Calculated properties

## CoNiZnGe (F-43m, #216)
r2SCAN results
cell volume per atom: 12 Å³ per atom

## ordered SrZn2Sn0.5Ge1.5 (P-4m2, #115)
r2SCAN results
computed Eg (with SOC): 0.00 eV

## YCoSn2 (Immm, #71)
r2SCAN results
reflectance at 450 nm: 46 %
reflectance at 550 nm: 47 %
reflectance at 633 nm: 47 %
reflectance at 650 nm: 47 %

## LiPm2OsO6 (P2_1/c, #14)
r2SCAN results
energy offset ΔE to the next same-spin valence band: 0.11 eV

## VNi2Al5 (I4/mmm, #139)
r2SCAN results
bulk modulus K: 146 GPa

## TbMnSi (Pnma)
r2SCAN results
perceptual lightness L*: 73
a* (CIELAB colour): -3
yellowness (b*): -1
CIELAB chroma: 4

## Hf2TiFe2Pd2As4 (Pm)
r2SCAN results
hafnium 5d occupation number per atom: 3.1
centre of gravity of the occupied Hf 5d states with respect to the Fermi energy: -3.22 eV
titanium 3d occupation number per atom: 3.0
centre of gravity of the occupied Ti 3d states with respect to the Fermi energy: -2.28 eV
iron 3d occupation number per atom: 6.8
centre of gravity of the occupied Fe 3d states with respect to the Fermi energy: -2.78 eV

## Rh3Pd2Pt3 (C2/m, #12)
r2SCAN results
orbital-resolved DOS at EF for Rh 4d (eV⁻¹ per Rh atom): 1.95
orbital-resolved DOS at EF for Pd 4d (eV⁻¹ per Pd atom): 1.04
orbital-resolved DOS at EF for Pt 5d (eV⁻¹ per Pt atom): 1.21

## La6RuGa2 (P-62m)
r2SCAN results
EFG Vzz (Ru): -1.57 ×10²¹ V/m²
EFG asymmetry parameter η at the Ru site: 0.00
magnitude of the Ru quadrupole coupling constant: 17.5 MHz
highest nuclear quadrupole resonance frequency of ruthenium: 5.24 MHz
EFG Vzz (Ga): 0.59 ×10²¹ V/m²
EFG asymmetry parameter η at the Ga site: 0.00

## YIr2 (P6_3/mmc, #194)
r2SCAN results
D(EF): 0.23 per eV per atom

## Ag3MnI2F6 (C2/m, #12)
HSE06 results
computed band gap: 0.0 eV

## C18H16CdN14O2 (P-1, #2)
r2SCAN+rVV10 results
closest O–H contact distance: 0.98 Å
closest C–H contact distance: 1.08 Å
dNN(N–N): 1.30 Å
closest C–N contact distance: 1.31 Å
dNN(C–C): 1.38 Å
closest Cd–N contact distance: 2.30 Å

## ScZrRu2 (Fm-3m, #225)
r2SCAN results
ε2^inter(3 eV): 16
ε2^inter(5 eV): 12

## Li3Pm2DyTe6 (C2/m)
HSE06 results
remark: 4f levels left out
computed minimum direct band gap: 2.10 eV
computed Eg (with SOC): 1.14 eV
computed lowest direct energy gap with spin–orbit effects: 2.01 eV

## YPd4Zn8 (I4/mmm, #139)
r2SCAN results
free-carrier plasma frequency: 5.48 eV
r.m.s. Fermi speed: 6.55 ×10⁵ m/s
product of resistivity and mean free path: 11.5 ×10⁻¹⁶ Ω m²
minimum unscreened plasma frequency: 4.12 eV
maximum Drude plasma frequency: 6.04 eV
ρ × λ (best axis): 9.76 ×10⁻¹⁶ Ω m²

## Li4MnU3Se8 (R-3m, #166)
r2SCAN results
heat of formation: -1.5 eV/atom